First-principles data

Calculations on ordered Sn0.5Si0.25Ge0.25O2 (space group Immm) (-2.25% (001) biaxial strain, out-of-plane dimension fixed) with DFT (PBEsol) yield a harmonic mean of the directional hole effective masses of 1.326 m_0, an energy relative to the unstrained structure of 24.81 meV/atom and a ⟨σ_∥⟩ (tension positive) of -17.44 GPa.